Sr2Zn4AlSn3 (P-4m2); r²SCAN; lattice constant a: 4.501 Å; lattice constant c: 11.44 Å
ordered Mg0.75Zn0.25O (Cm), (0 1 0) slab, 6.6 Å film; PBEsol; ionization potential: 5.59 eV
ZrAl8B18 (R-3m), far pair; HSE06; density of states within about 0.4 eV of the Fermi level: 0.109 states/eV per atom
ZrTiAs2Te2 (Imm2); SevenNet-l3i5 (machine-learned potential); formation energy: -0.81 eV per atom